compound, system, theory, remark, result
bare (100) face of Si with tilted dimers in p(2×2) periodicity, "one impact of a neutral 50 eV Ar atom, incident along the normal, aimed at a point 0.1 Å from the highest Si atom, on a line that passes 0.10 Å from Si at the top and 1.82 Å from Si 1.4 Å below the top, slab at 0 K, depths below the host's highest atom, negative above it", r²SCAN molecular dynamics, "one trajectory, not a mean", depth z of the projectile 0.8 fs into the simulation -3.77 Å; depth z of the projectile 5 fs into the simulation -3.12 Å; depth z of the projectile 9.2 fs into the simulation -2.47 Å; depth z of the projectile 13.5 fs into the simulation -1.82 Å; depth z of the projectile 18.1 fs into the simulation -1.19 Å; depth z of the projectile 19.2 fs into the simulation -1.08 Å
bare W(100) surface, "one impact of a neutral 25 eV He atom, incident along the normal, on a line that passes 0.70 Å from W at the top and 1.57 Å from W 1.5 Å below the top, slab at 0 K, depths below the host's highest atom, negative above it", r²SCAN molecular dynamics, "one trajectory, not a mean", depth z of the projectile 0.4 fs into the simulation -3.42 Å; depth z of the projectile 2.2 fs into the simulation -2.77 Å; depth z of the projectile 4.1 fs into the simulation -2.12 Å; depth z of the projectile 6 fs into the simulation -1.47 Å; depth z of the projectile 8.1 fs into the simulation -0.84 Å; depth z of the projectile 8.6 fs into the simulation -0.75 Å
bare Pt(111), "one impact of a neutral 6.8 eV Xe atom, incident at 30° from the normal, on a line that passes 0.97 Å from Pt at the top and 1.60 Å from Pt at the top, slab at 0 K, depths below the host's highest atom, negative above it", r²SCAN molecular dynamics, "one trajectory, not a mean", depth z of the projectile 1.3 fs into the simulation -4.19 Å; depth z of the projectile 24 fs into the simulation -3.56 Å; depth z of the projectile 44.4 fs into the simulation -3.00 Å; depth z of the projectile 65.1 fs into the simulation -2.44 Å; depth z of the projectile 88.9 fs into the simulation -1.95 Å; depth z of the projectile 94 fs into the simulation -1.91 Å
(0001) face of graphite, "one impact of a neutral 56 eV Ar atom, incident along the normal, aimed at a point 0.1 Å from the middle of the widest gap between the top atoms, on a line that passes 1.32 Å from C at the top and 1.36 Å from C at the top, slab at 0 K, depths below the host's highest atom, negative above it", r²SCAN molecular dynamics, "one trajectory, not a mean", depth z of the projectile 0.8 fs into the simulation -3.17 Å; depth z of the projectile 4.7 fs into the simulation -2.52 Å; depth z of the projectile 8.7 fs into the simulation -1.87 Å; depth z of the projectile 13 fs into the simulation -1.23 Å; depth z of the projectile 15 fs into the simulation -0.98 Å; depth z of the projectile 20 fs into the simulation -0.49 Å
clean monoclinic HfO2(-111) surface, "one impact of a neutral 35 eV Ar atom, incident along the normal, aimed at a point 0.1 Å from the highest atom, which is O, on a line that passes 0.10 Å from O at the top and 1.82 Å from Hf 0.9 Å below the top, slab at 0 K, depths below the host's highest atom, negative above it", r²SCAN molecular dynamics, "one trajectory, not a mean", depth z of the projectile 1 fs into the simulation -3.32 Å; depth z of the projectile 6 fs into the simulation -2.67 Å; depth z of the projectile 11 fs into the simulation -2.02 Å; depth z of the projectile 16.5 fs into the simulation -1.38 Å; depth z of the projectile 20.5 fs into the simulation -1.01 Å; depth z of the projectile 26.1 fs into the simulation -0.71 Å
rearranged form of amorphous SiO2 with F, "one impact of a neutral 15 eV Ar atom, incident along the normal, aimed at a point 0.1 Å from the middle of the widest gap between the top atoms, on a line that passes 1.84 Å from F 0.5 Å below the top and 1.56 Å from O 1.2 Å below the top, slab at 0 K, depths below the host's highest atom, negative above it", r²SCAN molecular dynamics, "one trajectory, not a mean; a learned potential made the glass", depth z of the projectile 522.5 fs into the simulation -1.50 Å